First-principles data

Q: What does r2SCAN give for zinc-blende ZnSe?
A: The E_pin(p-type) − E_VBM is -0.49 eV and the n-type doping limit below the conduction band minimum is -0.15 eV.